the gas-phase dissociative electron attachment e⁻ + BH2(NEtMe) → BH(NEtMe) + H⁻; ωB97M-V//ωB97X-D3(BJ) (remark: not checked against measurements); Eth (thermochemical, 0 K) 3.81 eV
bare germanium (001) wafer surface, 2×1 reconstructed, reaction Si2H6(g) → Si2H5* + H* (dissociative adsorption; Si2H5 goes to the Ge atom and H to the Ga atom) at the two atoms of one dimer (bare Ge and bare Ga), A = 2.56 nm² per surface cell; RPBE//r2SCAN+rVV10 (remark: r2SCAN+rVV10 missed its lab check on barriers); transition-state energy relative to the adsorbed state 0.60 eV; ETS relative to separated reactants 0.86 eV; energy barrier of the reverse step 1.14 eV; overall barrier height, largest energy difference between any state and a later, higher one 0.86 eV
clean monoclinic HfO2(-111) slab, C atom (in C3H9Si; bonded to 3 H and Si; one of 3 alike) of the adsorbed product of the step SiMe3(NMe2) → SiMe3* + NMe2*, at a coverage of 0.76/nm²; r2SCAN ΔSCF on r2SCAN+rVV10 geometries (remark: not checked against measurements; the product may have lower forms); ΔEB(C 1s) relative to C bound to one Si and 3 H in gaseous (CH3)3SiN(CH3)2 -0.22 eV; initial-state component of the C 1s chemical shift with respect to C with one Si and 3 H neighbours in N,N-dimethyltrimethylsilylamine vapour 0.81 eV; C 1s XPS shift, final-state part (ref. C bonded to 3 H and 1 Si in SiMe3(NMe2) gas) -1.03 eV
amorphous In-Ga-Zn-O (In:Ga:Zn = 5:1:3), O atom (bonded to 2 In and 2 Ga at 1.86 to 2.20 Å), pristine, quenched model 3; r²SCAN (remark: such values missed their lab check; a learned potential made the glass; the sign means little, as η is near 1); oxygen-17 quadrupolar coupling C_Q 2.42 MHz; asymmetry parameter η of the electric field gradient tensor 0.97
amorphous In-Ga-Zn oxide (In:Ga:Zn = 1:3:6), Ga atom (neighbours O at 1.81, 1.85, 1.90 and 1.92 Å; nearest metal In at 2.91 Å; 2.73 Å from the defect) at interstitial H (charge 0; as H on metal; nearest metals Zn at 1.8 Å, Zn at 2.4 Å, Ga at 2.7 Å, Ga at 2.8 Å and In at 3.3 Å); HSE06 on r2SCAN geometries (remark: a learned potential made the glass; the structure isn't a minimum in HSE06; this form is never the stable one in HSE06); spin-up minus spin-down s-electron count in the atomic PAW sphere -0.001 electrons; p component of the local spin magnetization in the PAW sphere -0.002 electrons; spin-up minus spin-down d occupation in the atom's PAW sphere 0.000 electrons
reaction AlF* + H* → Al* + HF* on Al-terminated γ-TiAl(110); rev-vdW-DF2 (remark: the saddle has no imaginary mode on a rigid slab); transition-state Al–F bond length for the bond being broken 2.33 Å; length of the forming F-H bond in the transition state 0.98 Å; net QTAIM charge on the adsorbate in the transition state -0.37 e; ZPE correction to Ea,fwd 0.02 eV
L12 Al3Sc(111) / Si-terminated fluorite NiSi2(111) junction, stacking from bottom to top, 3:7 coincidence cell, strain ≤ 0.3%, close-packed rows rotated by 11° from one crystal to the next; PBEsol (remark: the same calculation in r2SCAN missed its lab check; an idealized interface); work of adhesion between Al3Sc (bottom) and NiSi2 (top) 2.02 J m⁻²
electron-impact ion-pair formation from gas-phase InCl2(OSiH3) giving InCl(OSiH3)⁺ and Cl⁻; PBE0-D3(BJ)//ωB97X-D3(BJ) (remark: not checked against measurements); Eth (thermochemical, 0 K) 8.01 eV
4H-SiC [P63mc], interstitial P, 4H polytype, charge +3, no free-carrier scattering, 1e20 defects/cm³; r2SCAN + T-matrix and Boltzmann transport (remark: this method missed its lab check on dopants that give free carriers; the defect's scattering is probably a little low); ⟨τph-def⁻¹⟩ at 2 THz (IFC perturbation only) 0.059 ns⁻¹; ⟨τph-def⁻¹⟩ at 3 THz (IFC perturbation only) 0.34 ns⁻¹; ⟨τph-def⁻¹⟩ at 4 THz (IFC perturbation only) 1.3 ns⁻¹; ⟨τph-def⁻¹⟩ at 6 THz (IFC perturbation only) 11 ns⁻¹; ⟨τph-def⁻¹⟩ at 8 THz (IFC perturbation only) 120 ns⁻¹; ⟨τph-def⁻¹⟩ at 12 THz (IFC perturbation only) 170 ns⁻¹
a free-standing (100) film of 6 cation layers cut from monoclinic (P21/c) ZrO2, with 1 HF taken up on each face per 28 Å² cell; HSE06 on r2SCAN+rVV10 geometries (remark: this method missed its lab check; sensitive to the arrangement of H; the k-mesh can miss a band edge); mean bulk-based ionization potential (IP) of the top and bottom surfaces 9.02 eV
InGaZnO4 (amorphous, low density, 4.75 g/cm³), Zn atom (with a share of the trapped electrons; neighbours O at 1.92 and 2.02 Å; nearest metal Zn at 2.32 Å; 4.16 Å from the defect) at interstitial H (charge -1; as a hydroxyl; nearest metals Zn at 2.4 Å, Zn at 2.4 Å, Zn at 2.5 Å, Zn at 2.5 Å and Ga at 2.6 Å); r²SCAN (remark: such values missed their lab check; a learned potential made the glass; it may ionize in a larger cell; metals trap two of the electrons, and in HSE06 such forms are almost never as stable as charge +1); ⁶⁷Zn NQCC (C_Q) 39.8 MHz; asymmetry parameter η of the electric field gradient tensor 0.55
gaseous InCp, name: (cyclopentadienyl)indium; ωB97M-V without VV10//ωB97X-D3(BJ); magnitude of the dipole moment 0.88 D